First-principles data

crystal; symmetry; theory; calculated direct gap E_g,dir [eV]
CaS2; Pna21; PBEsol; 2.006